crystal	space group	theory	EPC constant λ calculated with r2SCAN
Li2Y2MgHfZr3N8	P3m1	linear response in r2SCAN	0.38
ThAu2	P6/mmm	linear response in r2SCAN	0.38
TlCu2Se2	I4/mmm	linear response in r2SCAN	0.27
Sc3SiB5	R32	linear response in r2SCAN	0.29